According to DFT-r2SCAN, BaGd2O4 (Pnma) has a mean onsite force constant of the barium atoms of 112 N/m, a mean onsite force constant of the gadolinium atoms of 214 N/m and a mean onsite force constant of the oxygen atoms of 121 N/m.